Calculated properties

formula	case	theory	remark	result
amorphous SiO2 with 4.1 OH per nm²	reaction O-H* + EtI → O-C2H5* + HI (EtI = iodoethane), 1.45 nm² cell	r2SCAN+rVV10	not checked against measurements; one patch of a glass that a learned potential made; the slab has a lower form	reaction energy before product desorption, relative to the separated reactants -0.17 eV; reaction energy from the separated reactants to the separated products 0.35 eV; E_des of the gaseous product 0.52 eV
SiH₂OC(CH₃)(CHC(CH₃)(O))* → SiHOC(CH₃)(CHC(CH₃)(O))* + H* on Mo(321)	-	optB88-vdW//rev-vdW-DF2	not checked against measurements	ΔE_rxn (species adsorbed separately) -0.49 eV
H-transfer step from adsorbed CH₃N(CH)CH₃ to the Ru(0001) surface, CH₃N(CH)CH₃* → CH₃N(C)CH₃* + H*	-	rev-vdW-DF2	not checked against measurements	ΔE_rxn (species adsorbed separately) -0.66 eV
Si₂H₆(a) → SiH₃SiH₂(a) + H(a) on the Rh(111) surface with a preadsorbed chlorine density of 4.0 atoms/nm²	1.01 nm² cell	optB88-vdW//rev-vdW-DF2	not checked against measurements; it may split as it lands; a bond is so stretched that an adsorbate may be little more than its pieces; an adsorbed state may be short-lived	ΔE_rxn (species adsorbed separately) -2.75 eV
bond scission of adsorbed W(CH₂)(CH₃) that gives W(CH₃)* and CH₂* on Si-terminated WSi₂(112) with the tetragonal crystal structure	-	r2SCAN+rVV10//rev-vdW-DF2	this method puts whole depositions too far uphill; the surface itself rearranges	ΔE_rxn (species adsorbed separately) 0.15 eV
Si0.5Ge0.5(100)-(2×1), with one H on each dimer atom	etch step (*Ge)2SiH2 → the surface without it + SiH2(g) (SiH2 leaving; once the site has reacted with 1 H2), at the Si that starts bonded to H at 1.49, H at 1.49, Ge at 2.38 and Ge at 2.38 Å, whose 2.38 Å bond breaks, 1.22 nm² cell	RPBE//r2SCAN+rVV10	r2SCAN+rVV10 missed its lab check on desorption; one random arrangement of the alloy	reaction energy ΔE with the products at infinite separation 3.22 eV